Calculated properties

At the r2SCAN on HSE06 geometries level, a pair made of a vacant gallium site and an iron atom occupying a gallium lattice site in wurtzite gallium nitride (space group P63mc) (charge -3, spin 5/2, about C1 symmetry, nucleus: Ga with 4 N at 1.85 to 1.99 Å, 3.14 Å from the atom with the most spin) shows a CQ(⁶⁹Ga) of -25.6 MHz and a spin density integrated over the atom's Voronoi cell of 0.024 electrons.